Computed values

* PtAg3 intermetallic in Pm-3m, [001] axis strained uniaxially by +2%: vdW-DF2 mean atomic volume 19 A^3/atom
* TiAlNb2O8 (titanium aluminum niobium oxide) in C222: DFT-r2SCAN mean atomic volume 12 A^3/atom